Simulation summary

We ran r²SCAN+rVV10 on hydroxylated m-HfO2 (001) surface, bridging OH density 7.6 nm⁻², following replacement of 0.9 OH nm⁻² by Br (simulation cell with a 1.05 nm² cross-section parallel to the surface) and found that its mean Bader charge per added bromine atom bonded to 1 Hf is -0.71 e and its mean length of the Br-Hf bonds formed by added Br with Hf coordination number 1 is 2.804 Å.